[DFT-PBEsol] ordered Cs0.75Rb0.25CaAs0.5Sb0.5 in I4mm: polycrystalline shear wave velocity = 1.649 km/s, elastic-constant Debye temperature TD = 162.3 K